MgHfO3 (magnesium hafnate) (space group R-3, rhombohedral) was studied in NEVPT2, where its position of the ³T_2(³F) band of Ni²⁺ equals 0.92 eV, its Ni²⁺ ³A_2 → ³T_1(F) transition energy equals 1.56 eV and its Ni(II) ³T1(P) d–d band energy equals 3.19 eV.

Within NEVPT2, Zn9Ge8Ta2O30 (space group R3, rhombohedral) is found to have a position of the ³T_2(³F) band of Ni²⁺ of 1.23 eV, a Ni²⁺ ³A_2 → ³T_1(F) transition energy of 2.06 eV and a Ni(II) ³T1(P) d–d band energy of 3.60 eV.